Computed values

At the rev-vdW-DF2 level, As substituting for Te (next to 3 W) in TaWTe4 (P-6m2) (1 in 16) (remark: doubtful: the average over energy may be far from the value at the Fermi level itself, and can even change the other way) shows a density of electronic states g(E) within roughly 0.4 eV on either side of the Fermi level of 0.520 states/eV per atom.

According to DFT (r2SCAN), a neutral Ge interstitial in R8 Ge (R-3) (32-atom cell) has a density of electronic states g(E) within roughly 0.4 eV on either side of the Fermi level of 0.233 states/eV per atom.

According to DFT (PBEsol), a Pt substitutional on Ru (site 4 of 7) in Ru5Rh (Pmm2) (10% Pt) has a density of electronic states g(E) within roughly 0.4 eV on either side of the Fermi level of 1.005 states/eV per atom.

According to DFT (PBEsol), a neutral Al vacancy (next to 6 Al, 3 Co, 1 Ni and 4 Ru) in Ru3CoNi2Al6 (P-3m1) (36-atom cell) has a density of electronic states g(E) within roughly 0.4 eV on either side of the Fermi level of 0.371 states/eV per atom.

At the DFT (LDA) level, an In substitutional on Sn in Heusler Ni2MnSn (Fm-3m) (25% In) shows a density of electronic states g(E) within roughly 0.4 eV on either side of the Fermi level of 0.685 states/eV per atom, a spin polarisation near the Fermi level of -28.12 %, a total magnetization of the cell of 15.56 μ_B and a largest on-site spin moment of 3.273 μ_B.

According to DFT (PBEsol), Sc substituting for La (site 2 of 2) in La3Al11 (C2/m) (1 in 6) has a density of electronic states g(E) within roughly 0.4 eV on either side of the Fermi level of 0.374 states/eV per atom.

According to DFT (PBEsol), a neutral Se vacancy in OsSe2 (Pa-3) (24-atom cell) has a density of electronic states g(E) within roughly 0.4 eV on either side of the Fermi level of 0.272 states/eV per atom.

At the DFT (LDA) level, Hf2NbTi5Si8 (Pmm2) shows a density of electronic states g(E) within roughly 0.4 eV on either side of the Fermi level of 0.591 states/eV per atom.

According to DFT (PBEsol), Hf substituting for Ti in TiMo (Pm-3m) (1 in 16) has a density of electronic states g(E) within roughly 0.4 eV on either side of the Fermi level of 1.452 states/eV per atom.

According to DFT (PBEsol), Cu3Au-type Cu3Pt has a density of electronic states g(E) within roughly 0.4 eV on either side of the Fermi level of 0.401 states/eV per atom.

According to DFT (PBEsol), NbW2CN2 (C2) has a density of electronic states g(E) within roughly 0.4 eV on either side of the Fermi level of 0.277 states/eV per atom.

According to BLYP, a neutral Ge vacancy in GeSi3 (R-3) (32-atom cell) has a density of electronic states g(E) within roughly 0.4 eV on either side of the Fermi level of 0.201 states/eV per atom.

At the DFT (PBE) level, a neutral vacant N site (next to 6 Zr) in TiZr2N3 (P-3m1) (24-atom cell) shows a density of electronic states g(E) within roughly 0.4 eV on either side of the Fermi level of 0.406 states/eV per atom.

At the DFT (LDA) level, CoAl (cobalt monoaluminide) (P-3m1) shows a density of electronic states g(E) within roughly 0.4 eV on either side of the Fermi level of 0.858 states/eV per atom, a spin polarisation near the Fermi level of -47.42 % and a largest on-site spin moment of 1.812 μ_B.

According to DFT (r2SCAN), a N substitutional on O in monoclinic sodium nickel dioxide (25% N) has a density of electronic states g(E) within roughly 0.4 eV on either side of the Fermi level of 0.092 states/eV per atom, a spin polarisation near the Fermi level of 96.26 %, a total magnetization of the cell of 1 μ_B and a largest on-site spin moment of 0.843 μ_B.

At the MS2 level, a neutral Si-on-Sn antisite in GeSiCSn (P63mc) (32-atom cell) shows a density of electronic states g(E) within roughly 0.4 eV on either side of the Fermi level of 0.066 states/eV per atom.

At the DFT (LDA) level, an O substitutional on N in δ-tungsten mononitride (under +0.8% of biaxial strain in the (0001) plane, 5.56% O) shows a density of electronic states g(E) within roughly 0.4 eV on either side of the Fermi level of 0.440 states/eV per atom.

According to optB88-vdW, a neutral Ga-on-Mn antisite in MnGa4 (Im-3m) (30-atom cell) has a density of electronic states g(E) within roughly 0.4 eV on either side of the Fermi level of 0.437 states/eV per atom, a spin polarisation near the Fermi level of 9.60 %, a total magnetization of the cell of 1.885 μ_B and a largest on-site spin moment of 1.062 μ_B.

At the DFT (PBEsol) level, a neutral Pd vacancy in hcp Pd (P63/mmc) (36-atom cell) (remark: doubtful) shows a density of electronic states g(E) within roughly 0.4 eV on either side of the Fermi level of 1.681 states/eV per atom.

At the r2SCAN+rVV10 level, a neutral Se antisite on the Te site in Pd2TeSe3 (Pc) (24-atom cell) shows a density of electronic states g(E) within roughly 0.4 eV on either side of the Fermi level of 0.568 states/eV per atom.

At the LAK level, Ti3Se4 (P6_3/m) shows a density of electronic states g(E) within roughly 0.4 eV on either side of the Fermi level of 0.594 states/eV per atom.

According to r2SCAN+rVV10, γ-nickel (remark: doubtful: the average over energy may be far from the value at the Fermi level itself, and can even change the other way) has a density of electronic states g(E) within roughly 0.4 eV on either side of the Fermi level of 1.169 states/eV per atom.

At the DFT (LDA) level, a neutral Mo vacancy (next to 3 C) in Mo4AlCP2 (P-3m1) (32-atom cell) shows a density of electronic states g(E) within roughly 0.4 eV on either side of the Fermi level of 0.681 states/eV per atom.

According to DFT (r2SCAN), a vanadium substitutional on W in alpha-tungsten silicide (20% V) has a density of electronic states g(E) within roughly 0.4 eV on either side of the Fermi level of 0.215 states/eV per atom.